First-principles data

K2Cr3Cl2F6 in #14 / r2SCAN+U / theoretical direct band gap 2.16 eV
NaBaPS4 in P21/m / r2SCAN meta-GGA / r2SCAN-calculated gap in the absence of spin-orbit effects 2.71 eV
Mn4TiS8 in R-3m / r2SCAN meta-GGA / cell volume per atom 18.6 Å^3/atom
MoPt3 in #139 / r2SCAN meta-GGA / Mo 4d orbital occupancy per atom 5.1 / occupied Mo 4d band center relative to the Fermi level -3.22 eV / Pt 5d orbital occupancy per atom 8.9 / occupied Pt 5d band center relative to the Fermi level -3.97 eV
MgCr2Pd9 in P4/mmm / r2SCAN meta-GGA / formation energy from the elements -0.26 eV atom⁻¹
Tl3MnSe4 in #217 / r2SCAN+rVV10 / cell volume per atom 28.1 Å^3/atom
YPdSn3 in #107 / r2SCAN meta-GGA / theoretical density 7.27 g/cc
ScRh2Sb in P4/mmm / r2SCAN meta-GGA / wavelength at the reflectance minimum 700 nm / R_min at the reflectivity dip 47 %
Sr3LaPt8 in #160 / r2SCAN meta-GGA / free-carrier plasma frequency 4.09 eV / root-mean-square Fermi velocity 3.62 ×10⁵ m/s / bulk resistivity × electron mean free path 11.9 ×10⁻¹⁶ Ω m² / min. plasma freq. 4.04 eV / maximum plasma frequency 4.19 eV / resistivity scaling figure of merit ρλ for the best axis 11.3 ×10⁻¹⁶ Ω m²
Na2Ce2NpS6 in #12 / r2SCAN+rVV10 / effective electron mass in the b direction 10 m_0 / electron effective mass in a direction tilted 7 degrees from the a axis 21 m_0
Rb4IrO4 in #87 / r2SCAN meta-GGA / O NQCC (absolute value) 4.60 MHz / highest pure quadrupole resonance frequency of oxygen 1.36 MHz
Sc3RhS6 in #148 / r2SCAN shifted to the HSE06 gap / theoretical blueshift of the absorption onset from the bandgap 0.25 eV / threshold energy for direct absorption of 10 per micrometer 1.74 eV / 589 nm absorption coefficient due to k-conserving transitions 41 per μm / ideal solar cell efficiency η (thickness L = 0.5 μm, direct absorption) 23.8 %